DFT results

formula  space group  case  theory  remark  result
H3OBr  R3m  -  AFQMC  -  energy of cohesion 3.063 eV atom⁻¹
Zn2BN2Cl  C2/c  -  optB88-vdW  -  frequency of the lowest Γ-point optical mode (negative values denote imaginary frequencies) 68.91 cm^-1
Si3CGe2  I-4m2  uniaxial [110] strain of -2.4%  DFT (PBEsol)  -  density of states within about 0.2 eV of the Fermi energy 0.106 states/eV per atom; ΔE vs. the undeformed cell 3.805 meV/atom; σ_uniaxial (tensile > 0) -2.851 GPa
HgAlTlSnBr4  Cm  -  DD-PBE0  -  computed energy band gap 0.94 eV
CsGaS2-mC16  C2/c  -  DFT (PBEsol)  without LO-TO splitting  highest phonon wavenumber at q = 0 (without LO–TO splitting) 383 cm^-1
In2Al4N3As3  P3m1  -  MACE-MPA-0 (machine-learned potential)  -  C44 36.71 GPa; Poisson's ratio (Hill) 0.344; theoretical Vickers hardness (Hv, empirical model) 4.902 GPa; longitudinal wave velocity of the polycrystalline aggregate 5.468 km/s; S-wave velocity of the polycrystalline material 2.663 km/s; Debye temperature derived from elastic moduli 338.2 K
ZrRh3  Pm-3m  lattice parameters set to TiRh3 values  r2SCAN meta-GGA  -  ⟨dNN⟩ 2.702 Å; mean bond length between the Zr site and its 12 nearest neighbours 2.702 Å
CdZn2S3  I-4m2  -  HSE03  -  computed energy band gap 2.63 eV
ordered Y2S2Te0.5Se0.5  C2/m  -  BEEF-vdW  -  formation energy -2.02 eV atom⁻¹
L12 Ni3Pd  -  -  DFT-LDA  -  average volume per atom 11.2 Å3/atom
CdPb3Sn2S6  Pm  -  PET-MAD-S 1.6 (machine-learned potential)  -  maximum phonon frequency at Γ (simulation cell) 266.9 cm^-1; ΔE_mix vs. Pmmn Pb2SnS3 and Pmmn Cd2SnS3 7.850 meV/atom
TiTe (titanium monotelluride)  P-6m2  -  PBEsol+DMFT  -  maximum PM-phase persistent d-shell moment 0.125 μB; largest equal-time local magnetic moment of any d shell 1.704 μB; quasiparticle mass enhancement factor m*/mb 1.327
LaPt4Al3  R-3m  -  HISS  without LO-TO splitting  highest phonon wavenumber at q = 0 (without LO–TO splitting) 372 cm^-1
trigonal selenium  P3121  biaxially strained by +0.8% in the (11-20) plane  r2SCAN+rVV10  -  ΔE vs. the undeformed cell 0.580 meV/atom; mean in-plane stress (negative in compression) 0.462 GPa
In5Ga3P8  R3m  -  DFT (PBEsol)  -  frequency of the lowest Γ-point optical mode (negative values denote imaginary frequencies) 29.61 cm^-1; average lattice thermal conductivity at 300 K 26.29 W m-1 K-1; κL (⊥ c, 300 K) 28.72 W m-1 K-1; phonon thermal conductivity along the c-axis at 300 K 21.44 W m-1 K-1; isotopically pure lattice thermal conductivity κ_pure at 300 K, averaged over x, y and z 26.69 W m-1 K-1
Ba2CaMoO6  C2/m  -  optB86b-vdW  doubtful: it includes the strain energy of another functional's geometry  formation energy -2.98 eV atom⁻¹
KCuF2  R-3m  -  SevenNet-l3i5 (machine-learned potential)  -  C44 2.67 GPa; Poisson's ratio (Hill) 0.419; longitudinal wave velocity of the polycrystalline aggregate 3.152 km/s; S-wave velocity of the polycrystalline material 1.176 km/s; Debye temperature derived from elastic moduli 143.2 K
Ir7Ru  P-6m2  -  DFT (PBEsol)  -  density of states within about 0.4 eV of the Fermi energy 1.127 states/eV per atom; isotropic shear modulus μ (Hill approximation) 164.3 GPa; Young's modulus (Voigt–Reuss–Hill average) 431.4 GPa; maximum phonon frequency at Γ (simulation cell) 220.3 cm^-1; enthalpy of mixing ΔH_mix with respect to pure P63/mmc ruthenium and P63/mmc iridium -29.17 meV/atom; Poisson's ratio (Hill) 0.313
CdTlAs3O6  R3  -  DFT (PBEsol)  -  frequency of the lowest Γ-point optical mode (negative values denote imaginary frequencies) 41.24 cm^-1
ScTlSnBr6  P312  uniaxial [1-100] strain of +0.75%  HSE06 hybrid DFT  -  computed energy band gap 3.51 eV
GaAlS2Se  Cm  uniaxial [010] strain of +1.2%  evGW@r2SCAN  -  computed lowest direct bandgap 3.904 eV
HfV2C2  Immm  -  r2SCAN+SOC  -  density of states within about 0.2 eV of the Fermi energy 0.334 states/eV per atom
BaSr2Te3  P-3m1  -  r2SCAN50  -  computed lowest direct bandgap 5.237 eV
B2 nickel monoaluminide  Pm-3m  uniaxial [110] strain of -2%  DFT (PBEsol)  -  density of states within about 0.2 eV of the Fermi energy 0.414 states/eV per atom; average electron speed at the Fermi level 6.980 10⁵ m/s; ΔE vs. the undeformed cell 3.754 meV/atom; σ_uniaxial (tensile > 0) -4.835 GPa